DFT results

Task: estimate the DFT-r2SCAN result for LiNb2O5 [No. 63].
Answer: width of the clear window above the lowest plasmon 2.83 eV, width of the hyperbolic range of photon energy 0.77 eV, chroma C* 44, lightness L* 43, redness a* 40 and yellowness b* 18

Task: estimate the DFT-r2SCAN result for Ba4Nb10O25 [No. 82].
Answer: width of the clear window above the lowest plasmon 3.22 eV, width of the hyperbolic range of photon energy 0.00 eV, chroma C* 21, lightness L* 46, redness a* 18 and yellowness b* 11

Task: estimate the DFT-r2SCAN result for Cs2Au [Cmcm].
Answer: width of the clear window above the lowest plasmon 0.00 eV, width of the hyperbolic range of photon energy 0.00 eV, chroma C* 20, lightness L* 29, redness a* 17 and yellowness b* 11

Q: What does r2SCAN+rVV10 give for KYI3 [No. 182]?
A: The width of the clear window above the lowest plasmon is 3.16 eV, the width of the hyperbolic range of photon energy is 1.16 eV, the chroma C* is 2, the lightness L* is 34, the redness a* is 1 and the yellowness b* is -2.